Task: estimate the PW91 result for ZnMgO2 (Pmc2_1).
Answer: calculated bandgap 2.08 eV
As measured, Mg0.5Zn0.5O (alloy) has a band gap of 4.5 eV (film).

Q: What does WC give for a sheet of SiP?
A: The calculated bandgap is 1.68 eV.